DFT results

compound; system; method; remark; result
O3 adsorbed on Ru(10-15) precovered with 8.9 O per nm²; 1.35 nm² cell; r2SCAN+rVV10//rev-vdW-DF2; "the same calculation in rev-vdW-DF2 missed its lab check on clean surfaces; an adsorbed state may be short-lived; it may split as it lands; the search may have missed a lower arrangement of the layer"; "surface binding energy of the adsorbate, E_b (negative if bound) -2.90 eV; change in adsorbate binding energy from the clean surface (positive = weakened, negative = strengthened) 1.47 eV"
SiHMe3 adsorbed on fluorinated anatase TiO2(101), with 5.2 terminal F and 5.2 bridging F per nm²; coverage 0.86 per nm², intact; r2SCAN+rVV10; "not checked against measurements; at best metastable, as a reacted form is lower in r2SCAN+rVV10"; adsorption energy, negative when adsorption is favourable -0.38 eV
H2O2 on a-Al2O3 with 7.2 F per nm²; coverage 0.90 per nm², intact; HSE06-D3//r2SCAN+rVV10; "not checked against measurements; one small patch, and a learned potential made the glass; the surface is metastable, as it has a lower form; a bond of the surface opens"; adsorption energy, negative when adsorption is favourable -1.27 eV
Mo(PF3)6 on the Si-terminated tetragonal MoSi2(112) surface at an initial H coverage of 2.4 atoms/nm²; 1.65 nm² cell; optB88-vdW//rev-vdW-DF2; the same calculation in rev-vdW-DF2 missed its lab check on clean surfaces; "surface binding energy of the adsorbate, E_b (negative if bound) -0.78 eV; change in adsorbate binding energy from the clean surface (positive = weakened, negative = strengthened) -0.05 eV"